Computed values

1. reaction MoO2(acac)2* → MoO2(acac)* + acac* on Mo(110) precovered with 24.0 B per nm², 1.75 nm² cell, acac: acetylacetonate: r2SCAN+rVV10//rev-vdW-DF2 (remark: the same calculation in rev-vdW-DF2 missed its lab check on clean surfaces' barriers; the search may have missed a lower arrangement of the layer; the saddle is mainly another motion than the bond's breaking) apparent activation barrier, referenced to the gas-phase reactant -2.00 eV
2. *Ir(CH<sub>2</sub>CHCH<sub>2</sub>)(CO)<sub>3</sub> → *Ir(CH<sub>2</sub>CHCH<sub>2</sub>)(CO)<sub>2</sub> + *CO on Ir(211) (CO precoverage 7.7 nm⁻²), 1.82 nm² cell: rev-vdW-DF2 (remark: this method missed its lab check on clean surfaces' barriers) apparent activation barrier, referenced to the gas-phase reactant -2.57 eV
3. reaction Ru(EtCp)(dmpd)* → Ru(CH3C(CH2)CHC(CH2)CH2)(EtCp)* + H* on Ru(10-15) precovered with 5.9 CO per nm², 1.69 nm² cell, dmpd: 2,4-dimethylpentadienyl: rev-vdW-DF2 (remark: this method missed its lab check on clean surfaces' barriers; any barrier to entering the layer is left out) apparent activation barrier, referenced to the gas-phase reactant -2.98 eV
4. reaction Rh(cod)(Cp)* → Rh(Cp)* + cod* on Rh(211) precovered with 7.9 O per nm², 1.78 nm² cell, cod: 1,5-cyclooctadiene: optB88-vdW//rev-vdW-DF2 (remark: the same calculation in rev-vdW-DF2 missed its lab check on clean surfaces' barriers; DFT didn't follow the whole path) apparent activation barrier, referenced to the gas-phase reactant -0.42 eV
5. decomposition of surface-bound SiH<sub>3</sub>N(CH<sub>3</sub>)<sub>2</sub> to surface-bound SiH<sub>2</sub>N(CH<sub>3</sub>)<sub>2</sub> and H on Si-terminated CoSi<sub>2</sub>(111) bearing a Cp precoverage of 4.0 per nm², 1.49 nm² cell: r2SCAN+rVV10//rev-vdW-DF2 (remark: the same calculation in rev-vdW-DF2 missed its lab check on clean surfaces' barriers; the layer has a lower arrangement that the search missed; the saddle has no imaginary mode on a rigid slab; the layer rearranges into a higher form than its reference, and a lower one may exist) apparent activation barrier, referenced to the gas-phase reactant 0.56 eV
6. the reaction AlH(CH3)2* → AlH(CH3)* + CH3* on Al-terminated RuAl(100) precovered with 22.3 Ru per nm², 1.07 nm² cell: RPBE//rev-vdW-DF2 (remark: the layer has a lower arrangement that the search missed; the program warned about an electronic state; the layer is metastable; further bonds break past the saddle) apparent activation barrier, referenced to the gas-phase reactant -2.86 eV, coverage-induced shift of the transition-state energy from its clean-surface value, both relative to the gas phase -2.26 eV
7. reaction IrCl(CO)3* → IrCl(CO)2* + CO* on Si-terminated IrSi(011) (axes b < a < c) precovered with 3.8 N(CH3)2 per nm², 1.57 nm² cell: optB88-vdW//rev-vdW-DF2 (remark: the same calculation in rev-vdW-DF2 missed its lab check on clean surfaces' barriers; the saddle has no imaginary mode on a rigid slab; any barrier to entering the layer is left out; the top lies below the separated reactants or products) apparent activation barrier, referenced to the gas-phase reactant -2.27 eV
8. reaction Ti(N(CH3)2)3(Cp)* → Ti(cyclo[CCHCHCHCH])(N(CH3)2)3* + H* on Si-terminated C54-TiSi2(111) precovered with 8.8 Cl per nm², 1.82 nm² cell: rev-vdW-DF2 (remark: this method missed its lab check on clean surfaces' barriers; the surface itself rearranges; counts from the reactant's rearranged layer; the top may be too high, as its layer is in a higher form than the reactant's; may include a further rebuilding of the surface) apparent activation barrier, referenced to the gas-phase reactant 2.20 eV
9. the reaction SiHCl3* → SiHCl2* + Cl* on Si-terminated Mo3Si(110) precovered with 5.9 I per nm², 1.35 nm² cell: RPBE//rev-vdW-DF2 (remark: the layer rearranges into a higher form than its reference, and a lower one may exist; only an estimate, as no saddle converged) apparent activation barrier, referenced to the gas-phase reactant 3.45 eV
10. reaction Mo(C6H6)2* → Mo(cyclo[CCHCHCHCHCH])(C6H6)* + H* on Si-terminated tetragonal MoSi2(112) precovered with 1.2 C6H6 per nm², 1.65 nm² cell: RPBE//rev-vdW-DF2 apparent activation barrier, referenced to the gas-phase reactant 1.83 eV
11. reaction AlH3(N(CH3)3)* → AlH2(N(CH3)3)* + H* on Al-terminated Al3Ti(110) precovered with 7.1 Br per nm², 1.4 nm² cell: rev-vdW-DF2 (remark: this method missed its lab check on clean surfaces' barriers; the layer has a lower arrangement that the search missed; the surface itself rearranges; the layer rearranges into a higher form than its reference, and a lower one may exist; the search may have missed a lower arrangement of the layer; may include a further rebuilding of the surface) apparent activation barrier, referenced to the gas-phase reactant -0.89 eV
12. reaction Ti(N(CH3)2)2Cl2* → Ti(CH3NCH2)(N(CH3)2)Cl2* + H* on Al-terminated γ-TiAl(110) precovered with 5.8 C2H5 per nm², 1.37 nm² cell: RPBE//rev-vdW-DF2 (remark: the surface itself rearranges; may include a further rebuilding of the surface) apparent activation barrier, referenced to the gas-phase reactant 3.01 eV